a-N57.14Si42.86
functional: r2SCAN+rVV10
remark: a learned potential made the glass
density ρ: 3.07 g/cm^3

amorphous Ti71Ta16Zr13 oxide
functional: r2SCAN+rVV10
remark: a learned potential made the glass
volumetric mass density: 4.89 g/cm^3

a-Ge10As11Sb18Se61
functional: a learned potential
density (d): 4.584 g/cm^3
atomic density (N): 32.253 atoms/nm³
average coordination number Z: 2.558

a-Ti30Mg28Zr23N19
functional: r2SCAN
remark: a learned potential made the glass; some cells are partly ordered
volumetric mass density: 4.21 g/cm^3